First-principles data

bare NiSi(010), in the setting Pnma, whose b is the shortest axis, MoCl5 adsorbed on a full inhibitor layer of butanethiol (bound by BuSH → C4H9S* + H*; 4.4 per nm²), 1.13 nm² cell
functional: transition-state theory on optB88-vdW//r2SCAN+rVV10
remark: not checked against measurements; each molecule is taken to wait as the bound ion; the adsorbed precursor is ionized, so this holds only at about one per cell; the slab has a lower form; with estimated vibrations
Arrhenius activation energy of molecular desorption (400 °C): 1.46 eV
log10 of the rate constant of molecular desorption in s⁻¹ (250 °C): 2.7
log10 of the rate constant of molecular desorption in s⁻¹ (400 °C): 5.9
log10 of the rate constant of molecular desorption in s⁻¹ (550 °C): 7.9

amorphous SiO2 with 4.1 × 10¹⁴ F atoms/cm², (1-ethyl-1,4-cyclohexadiene)(ethylbenzene)ruthenium adsorbed, surface cell area 1.45 nm²
functional: transition-state theory on ωB97M-V//r2SCAN+rVV10
remark: not checked against measurements; crowded by its periodic images; one patch of a glass that a learned potential made; the slab has a lower form
Arrhenius activation energy of molecular desorption (250 °C): 0.80 eV
log10 of the rate constant of molecular desorption in s⁻¹ (150 °C): 8.6
log10 of the rate constant of molecular desorption in s⁻¹ (250 °C): 10.4
log10 of the rate constant of molecular desorption in s⁻¹ (350 °C): 11.7
log10 of the rate constant of molecular desorption in s⁻¹ (450 °C): 12.5

amorphous HfO2 with 6.7 OH/nm², trimethylindium adsorbed on a full inhibitor layer of (dimethylamino)trimethylsilane (bound by SiMe3(NMe2) + H* → SiC3H9* + C2H7N; 2.5 per nm²), less one molecule per cell,, surface cell area 1.19 nm²
functional: transition-state theory on rev-vdW-DF2//r2SCAN+rVV10
remark: not checked against measurements; one patch of a glass that a learned potential made; with estimated vibrations
Arrhenius activation energy of molecular desorption (250 °C): 0.90 eV
log10 of the rate constant of molecular desorption in s⁻¹ (150 °C): 9.2
log10 of the rate constant of molecular desorption in s⁻¹ (250 °C): 11.3
log10 of the rate constant of molecular desorption in s⁻¹ (350 °C): 12.7

(0001) facet of wurtzite-type ZnO bearing 5.6 bridging hydroxyl (OH) groups per square nanometer, HfCl4 adsorbed on a full inhibitor layer of aniline (bound by aniline + OH* → C6H6N* + H2O; 4.9 per nm²), less one molecule per cell,, surface cell area 1.44 nm²
functional: transition-state theory on rev-vdW-DF2//r2SCAN+rVV10
remark: not checked against measurements; the polar slab has an unscreened field; with estimated vibrations
Arrhenius activation energy of molecular desorption (250 °C): 0.36 eV
log10 of the rate constant of molecular desorption in s⁻¹ (150 °C): 12.1
log10 of the rate constant of molecular desorption in s⁻¹ (250 °C): 13.0

β-Si3N4(0001) with 6.0 OH and 6.0 NH per nm², carrying the product of O-H* + RuCpEt(CO)2 → O-Ru(C5H5)(CO)2* + C2H6, H2 adsorbed, 1.50 nm² cell
functional: transition-state theory on HSE06-D3(BJ)//r2SCAN+rVV10
remark: not checked against measurements; the slab has a lower form
Arrhenius activation energy of molecular desorption (250 °C): 0.00 eV
log10 of the rate constant of molecular desorption in s⁻¹ (150 °C): 12.8
log10 of the rate constant of molecular desorption in s⁻¹ (250 °C): 12.8
log10 of the rate constant of molecular desorption in s⁻¹ (350 °C): 12.8
log10 of the rate constant of molecular desorption in s⁻¹ (450 °C): 12.8

amorphous WO3 with 4.1 OH/nm² (model of the native oxide on W), tetrakis(dimethylamido)hafnium adsorbed on a full inhibitor layer of butylphosphonic acid (bound by BuPO3H2 + OH* → PC4H10O3* + H2O; 1.4 per nm²), less one molecule per cell,, surface cell area 1.46 nm²
functional: transition-state theory on r2SCAN+rVV10
remark: not checked against measurements; one patch of a glass that a learned potential made; with estimated vibrations
Arrhenius activation energy of molecular desorption (250 °C): 1.35 eV
log10 of the prefactor of molecular desorption in s⁻¹ (250 °C): 22.6
log10 of the rate constant of molecular desorption in s⁻¹ (150 °C): 6.6
log10 of the rate constant of molecular desorption in s⁻¹ (250 °C): 9.6
log10 of the rate constant of molecular desorption in s⁻¹ (350 °C): 11.7

amorphous Al2O3 with 7.2 OH/nm², H2O adsorbed on a full inhibitor layer of acetylacetone (enol) (bound by Hacac + OH* → C5H7O2* + H2O; 3.6 per nm²), surface cell area 1.11 nm²
functional: transition-state theory on r2SCAN+rVV10
remark: this method missed its lab check on layers' densities and losses; one patch of a glass that a learned potential made; the slab has a lower form
Arrhenius activation energy of molecular desorption (250 °C): 0.78 eV
log10 of the prefactor of molecular desorption in s⁻¹ (250 °C): 16.2
log10 of the rate constant of molecular desorption in s⁻¹ (150 °C): 6.8
log10 of the rate constant of molecular desorption in s⁻¹ (250 °C): 8.6
log10 of the rate constant of molecular desorption in s⁻¹ (350 °C): 9.8
log10 of the rate constant of molecular desorption in s⁻¹ (450 °C): 10.7

Ru(0001) surface covered by disordered RuO2 with 3.8 OH/nm² (Ru native-oxide model), HfCl4 adsorbed on a full inhibitor layer of butanethiol (bound by BuSH + OH* → C4H9S* + H2O; 3.8 per nm²), surface cell area 1.57 nm²
functional: transition-state theory on r2SCAN+rVV10
remark: not checked against measurements; one patch of a glass that a learned potential made; with estimated vibrations
Arrhenius activation energy of molecular desorption (250 °C): 1.33 eV
log10 of the prefactor of molecular desorption in s⁻¹ (250 °C): 18.7
log10 of the rate constant of molecular desorption in s⁻¹ (150 °C): 2.9
log10 of the rate constant of molecular desorption in s⁻¹ (250 °C): 5.9
log10 of the rate constant of molecular desorption in s⁻¹ (350 °C): 8.0